Crystal & Space group & Functional & Remark & Alloy formation enthalpy from the I41md parent compounds TiPtO$_4$ and TiPtS$_4$ [meV/atom] \\
\hline
TiPtSO3 & Cm & HSEsol & doubtful: it includes the strain energy of another functional's geometry & 157.9 \\
Ti2Pt2S5O3 & Cm & SevenNet-0 (machine-learned potential) & doubtful: the cell and its end members may not have kept one structure & 23.35 \\